First-principles data

formula & system & theory & density of states N(E) averaged over approximately EF ± 0.4 eV [states/eV per atom] \\
\hline
B2 RuTi & Zn substitutional on Ti (ZnTi), 6.25% Zn doping & r²SCAN & 0.252 \\